Calculations on monoclinic In4AsPSb2 in #6 with PET-OMat-S+D3(BJ) (machine-learned potential) yield a ΔH_f of -0.09 eV atom⁻¹. Calculations on substitutional N on the O site (site 2 of 2) in rhombohedral Mg2TiGeO6 in #146 (1 of 24 replaced) with PW91 (remark: doubtful: it includes the strain energy of another functional's geometry) yield a substitution energy E_sub of 4.86 eV. Calculations on trigonal InScO3(11-20) surface in #156 (11.8-Å-thick slab) with DFT-HSE06 yield an ionization potential (IP) of 6.09 eV. Calculations on clinopyroxene magnesium metagermanate(001) surface in #15 (10.2-Å-thick slab) with DFT-PBEsol yield an ionization potential (IP) of 6.35 eV. With DFT-PBEsol, we obtain for the neutral H interstitial in B2 ZrRu in #221 (32 atoms/cell) a mean density of states in a window of roughly ±0.4 eV centred on E_F of 0.392 states/eV per atom. With DFT-PBE, we obtain for orthorhombic Na4Ag2SbAs in #38 a hole effective mass (harmonic mean over directions) of 0.411 m₀, an arithmetic mean of the Voigt and Reuss shear moduli of 14.57 GPa, an isotropic Young's modulus in the Voigt–Reuss–Hill (VRH) scheme of 36.92 GPa, an ω_max(Γ) of the simulation cell of 216.2 cm^-1, a mixing energy relative to Na2AgSb and Na2AgAs in the Cmcm structure of 4.292 meV per atom and a Poisson's ratio (Voigt–Reuss–Hill average) of 0.267. With DFT (LDA), we obtain for β-lead(II) oxide a theoretical max. energy gap near E_F of 1.965 eV and a theoretical E_gap (HOMO-LUMO) of 1.965 eV. In experiments on PbO (Pbcm), the band gap is 2.8 eV (massicot). With DFT (LDA), we obtain for substitutional O on the N site (site 8 of 8) in monoclinic ordered Ge0.5Si2.5N4 in #6 (1 of 16 replaced) (remark: doubtful: it includes the strain energy of another functional's geometry) a substitution energy E_sub of 1.11 eV. With DFT-PBE, we obtain for orthorhombic Mg6As2BiSb in #42 a ΔH_f of -0.41 eV atom⁻¹. With PET-OMAD-S (machine-learned potential), we obtain for a neutral Te-on-Pt antisite in trigonal PtSeTe in #156 (27-atom supercell, referenced to the pure elements) a formation energy E_f of 1.43 eV. Calculations on substitutional B on the C site in 2H-silicon carbide (1 of 18 replaced) with DFT-PBE yield a theoretical max. energy gap near E_F of 1.949 eV and a theoretical E_gap (HOMO-LUMO) of 0.000 eV. When undoped SiC (2H, P63mc) is measured, the band gap is 3.2 eV. Calculations on a neutral Br vacancy defect in a sheet of TaAsBr (36 atoms/cell) with DFT-r2SCAN (remark: doubtful) yield a vacuum work function of 3.93 eV. With DFT-PBEsol, we obtain for a neutral Rh vacancy defect in tetragonal Al2Rh in #123 (24 atoms/cell) a mean density of states in a window of roughly ±0.4 eV centred on E_F of 0.397 states/eV per atom. With DFT-PBEsol, we obtain for rhombohedral Si2CGe(11-20) surface in #160 (5.1-Å-thick slab) a mean density of states in a window of roughly ±0.2 eV centred on E_F of 0.312 states/eV per atom. Calculations on a two-dimensional (2D) nanosheet of ordered NbS0.5Te1.5 with r²SCAN+rVV10 yield a mean density of states in a window of roughly ±0.4 eV centred on E_F of 0.602 states/eV per atom. Calculations on substitutional Bi on the Ta site in trigonal TaWMoN3 in #156 (1 of 4 replaced) with PET-MAD-S 1.6 (machine-learned potential) yield a substitution energy E_sub of 6.21 eV. With DFT-PBEsol, we obtain for A15 tantalum(001) surface (8.5-Å-thick slab) a specific surface energy of 2.97 J/m2. In experiments on Ta (bcc, Im-3m), the mean surface energy is 2.8 J/m². Calculations on monoclinic lanthanum yttrium oxide(001) surface in #12 (22.9-Å-thick slab) with MACE-MPA-0 (machine-learned potential) yield a specific surface energy of 0.68 J/m2. With rev-vdW-DF2, we obtain for the (100) surface of AlSb in I-4m2 (5.4 Å film) a mean density of states in a window of roughly ±0.2 eV centred on E_F of 0.321 states/eV per atom. With MACE-MPA-0 (machine-learned potential), we obtain for tetragonal BaSrZrSnO6 in #82 an ω_max(Γ) of the simulation cell of 715.5 cm^-1. Calculations on Sb substituting for As (next to 2 Hf and 4 Mo) in HfMoAs2 in Imm2 (1 in 18) with DFT-r2SCAN (remark: doubtful: the average over energy may be far from the value at the Fermi level itself, and can even change the other way) yield a mean density of states in a window of roughly ±0.4 eV centred on E_F of 0.238 states/eV per atom. Calculations on a neutral Ge vacancy defect (site 3 of 3) in rhombohedral SnSi3CGe3 in #160 (32 atoms/cell) with GFN1-xTB (tight binding) yield a mean density of states in a window of roughly ±0.4 eV centred on E_F of 0.158 states/eV per atom. Calculations on a (110)-oriented slab of copper (approx. thickness 9 Å, Ni instead of the outermost Cu) with DFT-PBEsol yield a DOS spin polarization near E_F of -49.12 % and a max. atomic spin moment m_s of 0.338 μ_B. With DFT-PBE, we obtain for monoclinic Sc4InGaN6 in #12 a unit cell dimension a of 16.43 Å, a length of lattice vector b of 3.210 Å and a length of lattice vector c of 5.567 Å.